Simulation summary

At the r2SCAN+rVV10 level, a Zr dopant on a La site (ZrLa) in LaPbO2Cl [P2_1/m, monoclinic] (1 out of 6) (remark: doubtful: it includes the strain energy of another functional's geometry) shows a substitution energy of 2.2 eV.